[PBEsol] Si: silicon with 1 As, 2 N and 1 H added, in charge state +1, structure d40f9e: energy from the start = -0.87 eV